According to DFT (r2SCAN), rhombohedral Sr3MgPdO6 (space group R-3c) has an avg. Bader vol. (Sr) of 15.9 Å3, an avg. Bader vol. (Mg) of 5.1 Å3, an avg. Bader vol. (Pd) of 10.5 Å3 and an avg. Bader vol. (O) of 14.0 Å3.

According to r2SCAN shifted to the HSE06 gap, monoclinic SrHf(PO4)2 (space group C2/c) has an E_onset (direct absorption, α = 1/μm) of 7.02 eV, a theoretical absorption threshold measured from the band-gap energy of 0.07 eV, an E_onset (direct absorption, α = 10/μm) of 7.37 eV, an α at 589 nm (direct transitions only) of 0.00 per μm and an ideal PCE at 0.5 μm absorber thickness (direct transitions only) of 0.0 %.

At the DFT (r2SCAN) level, monoclinic Mo2Pd3Pt2 (space group C2/m) shows an intraband plasma frequency of 3.78 eV, a root-mean-square Fermi velocity of 3.54 ×10⁵ m/s, a λ × ρ0 of 13.6 ×10⁻¹⁶ Ω m², a min. plasma freq. of 3.65 eV, a ħω_p (max) of 3.86 eV and a resistivity scaling figure of merit ρλ for the best axis of 12.8 ×10⁻¹⁶ Ω m².

According to r2SCAN shifted to the HSE06 gap, trigonal CsScMo2O8 (space group P-3m1) has a refractive index for 589 nm light polarised normal to the c axis of 1.84 and an index of refraction for c-polarized light (589 nm) of 1.86.

At the DFT (r2SCAN) level, monoclinic Pd4Pt2Au3 (space group C2/m) shows a reflectance (λ = 450 nm) of 61 %, a reflectance (λ = 550 nm) of 66 %, a reflectance (λ = 633 nm) of 69 % and a reflectance (λ = 650 nm) of 70 %.

According to DFT (r2SCAN), cubic MnFeIrGa (space group F-43m) has an enthalpy of formation of -0.30 eV atom⁻¹.

At the DFT (r2SCAN) level, tetragonal La2Ir5P2 (space group P4/mmm) shows a D(EF) with spin-orbit interaction of 0.31 per eV per atom and an E_coh with spin-orbit coupling of 5.96 eV atom⁻¹.

According to DFT (r2SCAN), NiPt3 (space group P63/mmc) has a density of 18.5 g/cm3.

According to DFT (r2SCAN), monoclinic Sr2CoGa6 (space group C2/m) has a C46 of 9.1 GPa.

At the r2SCAN+rVV10 level, triclinic KAg2NpBr8 (space group P-1) shows an E_hull of 42 meV/atom, a cohesive energy per atom of 3.14 eV atom⁻¹, a density of 4.91 g/cm3 and a ΔEf with SOC of -1.136 eV atom⁻¹.

According to DFT (r2SCAN), tetragonal In8As (space group I4/mmm) has a product of resistivity and electron mean free path along the least favourable axis of 12.5 ×10⁻¹⁶ Ω m².

At the DFT (r2SCAN) level, rhombohedral Sc4Rh2PdGa (space group R-3m) shows an absorption cross section per unit volume of a small sphere in water from 400 to 700 nm of 21 μm²/μm³ and an absorption cross section per unit volume of a small sphere in water from 700 to 1350 nm of 7.7 μm²/μm³.

According to DFT (r2SCAN), tetragonal Ti5FeRh4 (space group P4/mmm) has an intraband plasma frequency of 3.77 eV, a root-mean-square Fermi velocity of 3.39 ×10⁵ m/s, a λ × ρ0 of 12.8 ×10⁻¹⁶ Ω m², a min. plasma freq. of 3.73 eV, a ħω_p (max) of 3.85 eV and a resistivity scaling figure of merit ρλ for the best axis of 12.3 ×10⁻¹⁶ Ω m².

At the DFT (r2SCAN) level, trigonal RuIrPd (space group P3m1) shows an absorption cross section per unit volume of a small sphere in water from 400 to 700 nm of 7.2 μm²/μm³ and an absorption cross section per unit volume of a small sphere in water from 700 to 1350 nm of 1.8 μm²/μm³.

According to r2SCAN shifted to the HSE06 gap, orthorhombic BiMg2VO6 (space group Cmcm) has a refractive index n along [100] at λ = 589 nm of 2.06, an index of refraction along b at a wavelength of 589 nm of 2.01 and an index of refraction for c-polarized light (589 nm) of 2.08.

At the r2SCAN+rVV10 level, tetragonal Ce2BiSbTe2 (space group P-4m2) shows a D(EF) with spin-orbit interaction of 0.35 per eV per atom.

At the DFT (r2SCAN) level, Tl3Sc2VS6 (space group C2/m) shows a magnetization of 0.086 T.

According to r2SCAN+rVV10, monoclinic RaSe2F10 (space group C2/c) has a theoretical band gap of 5.29 eV.

At the DFT (r2SCAN) level, LaY2Ni (space group P4/mmm) shows a V/N of 27.2 Å³/atom.

According to DFT (r2SCAN), Hf4Ti3Nb (space group Pmm2) has an interband contribution to ε2 at 3 eV of 16 and an interband contribution to ε2 at 5 eV of 7.7.

According to r2SCAN+rVV10, monoclinic Hg2SICl (space group C2/m) has a CBM effective mass of 0.29 m_0.

According to DFT (r2SCAN), monoclinic VPtGa (space group P21/m) has a magnitude of the V spin magnetic moment with spin-orbit coupling of 1.32 μB.

At the DFT (r2SCAN) level, tetragonal BaCrCoP2 (space group I-4m2) shows a reflectance (λ = 450 nm) of 35 %, a reflectance (λ = 550 nm) of 39 %, a reflectance (λ = 633 nm) of 41 % and a reflectance (λ = 650 nm) of 40 %.

At the r2SCAN+rVV10 level, monoclinic Tl5I3Br2 (space group C2/m) shows an avg. Bader vol. (Tl) of 33.3 Å3, an avg. Bader vol. (I) of 49.5 Å3 and an avg. Bader vol. (Br) of 39.0 Å3.